Compound & Space group & Theory & Calculated minimum vertical band gap [eV] & Harmonic mean of the directional hole effective masses [m₀] \\
\hline
NaLiZnO2 & P3m1 & HSEsol & 3.267 & 1.153 \\